Simulation summary

compound & functional & remark & Cahill-Pohl minimum thermal conductivity at 300 K [W/(m K)] & Cahill-Pohl minimum thermal conductivity at high temperature [W/(m K)] & longitudinal speed of sound [km/s] & transverse speed of sound [km/s] \\
\hline
glassy SiO2-BaO (molar ratio 66:34) & r2SCAN+rVV10 & a learned potential made the glass & 0.77 & 0.83 & 4.46 & 2.44 \\
glassy Hf0.51Al0.49O0.99N0.51 & r2SCAN+rVV10 & a learned potential made the glass & 1.1 & 1.2 & 5.60 & 3.00 \\
glassy HfO2-SrO (molar ratio 64:36) & r2SCAN+rVV10 & a learned potential made the glass & 0.77 & 0.83 & 4.36 & 2.27 \\
glassy P2O5-doped Al2O3 (21 mol% P2O5) & r2SCAN+rVV10 & a learned potential made the glass & 1.3 & 1.6 & 6.97 & 3.87 \\